Computed values

Compound; Symmetry; System; Functional; Remark; Result
CdZn4Se4Te; R3m; ε_biax = +0.8% in the (11-20) plane; Stillinger-Weber (force field); -; lowest optical phonon frequency at Γ (imaginary shown as negative) 37.33 cm-1
TiNb5; P-6m2; -; PET-OMat-S (machine-learned potential); -; E_form 0.2 eV atom⁻¹
Ag3Sc2Au2Zn; P-4m2; -; r2SCAN; -; E_form -0.4 eV atom⁻¹
Ti2SnSe6; P-3m1; on the lattice of Hf2SnSe6; HSE06+D3(BJ); -; calculated minimum direct band gap 0.750 eV
ZrNb2C2; Immm; -; HISS+SOC; -; calculated electronic band gap 0.0 eV
CaMg7O8; P3m1; -; evGW0@r²SCAN; -; calculated minimum direct band gap 6.029 eV
MgGa2SnN4; Pmm2; -; HSE06; -; calculated minimum direct band gap 1.719 eV
Zr2CuH2; I4/mmm; -; PBEsol; -; ρ × λ parallel to the c axis 12.47 10⁻¹⁶ Ω m²
Na2BrCl; P4/nmm; 2 + 2 superlattice; AM05; -; V/N 25 Å^3/atom
FrCs3I4; Cmmm; constrained to the FrCs3Br4 lattice; r2SCAN; -; "nearest-neighbor distance averaged over all atoms 3.660 angstrom; average I-site bond length (6 nearest neighbors) 3.678 angstrom"
Ga3AlN2P2; Cm; -; PBEsol; -; E_form -0.4 eV atom⁻¹
In2Pd3Zn; P4/mmm; -; HSE06; without LO-TO splitting; highest Γ-point phonon frequency 165 cm-1